{"formula": "Sn2Te3", "sg": "R-3m", "case": "+1.5% biaxial strain in the (0001) plane", "xc": "HSE06", "electronic density of states near the Fermi level (within about 0.2 eV) [states/eV per atom]": 0.297}